Task: estimate the r²SCAN result for the (0001) face of BaHf(BO3)2 (space group R-3) (remark: may be polar).
Answer: surface energy 1.93 J/m2

Task: estimate the r²SCAN result for Pb16Ti15TcO48 (space group I4mm).
Answer: formation energy -2.47 eV/atom

Task: estimate the r2SCAN+rVV10 result for K2RuONCl5 (space group Pnma).
Answer: calculated band gap 2.12 eV

Q: What does r2SCAN, against HSE06's band edges give for germanium on the selenium site in ZnBe3Se4 (space group P-43m)?
A: The defect's donor level, below the conduction-band bottom is 2.61 eV.

Task: estimate the r2SCAN+rVV10 result for ErInTe2 (space group R-3m).
Answer: formation energy -1.12 eV/atom

Task: estimate the r²SCAN result for Nb2W3Mo4 (space group P-3m1).
Answer: shear modulus 121 GPa and Young's modulus 315 GPa

Q: What does r²SCAN give for the (110) surface of NiRhBe2 (space group Fm-3m)?
A: The adsorption energy of H by r2SCAN is -0.69 eV, the adsorption energy of CO by r2SCAN is -2.015 eV and the adsorption energy of H less that of CO by r2SCAN is 1.33 eV.

Task: estimate the r²SCAN result for Y4NiRh3 (space group Pm).
Answer: mean surface energy of the equilibrium shape 1.19 J/m², share of the equilibrium shape on its main form of face 29 %, flatness of the equilibrium shape 1.136, elongation of the equilibrium shape 1.07, sphericity of the equilibrium shape 0.90 and formation energy of a 5 nm particle -0.509 eV per atom

Task: estimate the r²SCAN result for the (11-20) face of MnFeGa (space group P6_3/mmc).
Answer: work function 4.66 eV

Q: What does the study of doping limits (r2SCAN, against HSE06's band edges) give for Mg3Nb2O8 (space group C2/m)?
A: The n-type doping limit below the conduction-band bottom is 0.80 eV and the p-type doping limit above the valence-band top is 1.80 eV.

Q: What does r²SCAN give for the (510) surface of Zr5O2 (space group C2/c)?
A: The surface energy is 1.74 J/m2.

Task: estimate the r²SCAN result for Sr7Bi3O2 (space group I4/mmm).
Answer: formation energy -1.69 eV/atom